First-principles data

Crystal & Space group & System & Theory & Remark & Result \\
\hline
MgZnSe2 & R3m & - & GGA-PBEsol & - & Debye temperature from elastic constants 250.4 K \\
tetragonal HfNb$_4$N$_5$ & I4/m, no. 87 & +4.5% [001]/[100] shear strain & GGA-PBE & - & avg. NN distance r$_{NN}$ 2.185 Å; smallest first-neighbour distance of nitrogen 2.182 Å; maximum distance from N to its first-shell neighbors 2.355 Å \\
CdHgTe2 & P3m1 & +1% uniaxial strain along [11-20], other dimensions held & Stillinger-Weber (force field) & without LO-TO splitting & highest optical phonon frequency at Γ 196 cm^-1 \\
YBaCuMnO5 & P4mm & - & PET-OMat-S (machine-learned potential) & - & mean atomic volume 13.2 A^3/atom \\
tetragonal In$_3$P$_2$Sb & I$\bar{4}$m2, no. 119 & under 1.5 GPa & PBE+D4 & - & mean atomic volume 28.0 A^3/atom \\
tetragonal La$_2$FeO$_4$ & I4/mmm, no. 139 & - & PET-OMat-S (machine-learned potential) & - & Voigt–Reuss–Hill shear modulus 47.69 GPa; VRH Young's modulus 126.0 GPa; C$_{11}$ 204.7 GPa; C$_{12}$ 68.92 GPa; C$_{13}$ 73.72 GPa; C$_{33}$ 211.0 GPa \\
Cd2SeTe & R3m & - & GGA-PBE & - & lowest q = 0 optical phonon frequency ν$_{opt}$ (minus sign if imaginary) 31.45 cm^-1 \\
monoclinic VHf$_2$TaO$_8$ & P2/m, no. 10 & - & SevenNet-l3i5 (machine-learned potential) & - & mean atomic volume 12.2 A^3/atom \\